Calculated properties

HSE06-D3(BJ)//r2SCAN+rVV10 predicts that the reaction N-H* + GeH4 → N-GeH3* + H2 (first ligand exchange) on NH2/NH-terminated β-Si3N4(0001) (6.0 and 6.0 nm⁻², respectively) (simulation box cross-sectional area: 1.50 nm2) has a lowest unoccupied level of the slab (after the step, with any gaseous product gone, relative to vacuum) of -0.81 eV. r2SCAN+rVV10 predicts that the etch step (*Si)(*SiH)2SiH + H2O(g) + NH3(g) → (*Si)(*SiH)2Si(OH) + H2(g) + NH3(g) (H2O replacing H, with NH3 as the proton's relay) on H-terminated Si(110) (one H per surface Si atom) (simulation box with 1.25 nm² in-plane area) (remark: its k-points omit Γ, so the gap may be too wide) has a lowest unoccupied level of the slab (after the step, with any gaseous product gone, relative to vacuum) of -3.31 eV. HSE06-D3(BJ)//r2SCAN+rVV10 gives the reaction O-H* + O-GeBr3* → (O)2GeBr2* + HBr (later ligand exchange; following O-H* + GeBr4 → O-GeBr3* + HBr; the grafted Ge is bonded to one O of the surface) on OH-covered a-SiO2 with 4.1 OH sites per nm² (simulation box cross-sectional area: 1.45 nm2) (remark: one patch of a glass that a learned potential made) a lowest unoccupied level of the slab (after the step, with any gaseous product gone, relative to vacuum) of -2.99 eV.